Calculations on a sheet of InSiTe3 [P-31m] (3-layer) with r²SCAN+D3(BJ) yield a hole mass (harmonic mean over directions) of 0.316 m_e.
With DFT-r2SCAN, we obtain for GeSnSiC3 [P1] (remark: doubtful: the gap is so narrow that the bands may be inverted) a hole mass (harmonic mean over directions) of 0.417 m_e.
With DFT-PBEsol, we obtain for In4Ta3NbO16 [C2] (remark: doubtful) a hole mass (harmonic mean over directions) of 3.000 m_e.
With DFT-r2SCAN, we obtain for Cs2K2Mg4SbAs3 [I4mm] a hole mass (harmonic mean over directions) of 0.627 m_e, a shear modulus (Hill average) of 13.47 GPa, a Young's modulus (Hill average) of 33.34 GPa, an energy of mixing from CsKMg2Sb2 and CsKMg2As2 in the P4mm structure of 13.12 meV/atom, a Poisson's ratio (Hill average) of 0.238 and a longitudinal speed of sound in a polycrystal of 3.333 km/s.
With rev-vdW-DF2, we obtain for In2Se5 [C2/m] a hole mass (harmonic mean over directions) of 0.884 m_e.
Calculations on PbSn4S5 [I4] with AM05 yield a hole mass (harmonic mean over directions) of 0.251 m_e.
Calculations on InGa2BNP3 [P1] with vdW-DF2 yield a hole mass (harmonic mean over directions) of 0.400 m_e and an energy of mixing from Ga3BNP3 and In3BNP3 in the Cm structure of 33.68 meV/atom.
With v2-sregTM, we obtain for a sheet of SbAt3 [R-3] (2-layer) a hole mass (harmonic mean over directions) of 1.460 m_e.
Calculations on ordered Hg0.5Zn0.5S [Pmn21] with MS1 yield a hole mass (harmonic mean over directions) of 0.289 m_e.
With LAK, we obtain for ScInS2 [R-3m] a hole mass (harmonic mean over directions) of 0.327 m_e.
Calculations on LiCdPSe4 [I-4] with DFT (LDA) yield a hole mass (harmonic mean over directions) of 0.805 m_e.
With mBJ, we obtain for InGa2Al3Sb4P2 [P1] a hole mass (harmonic mean over directions) of 0.282 m_e.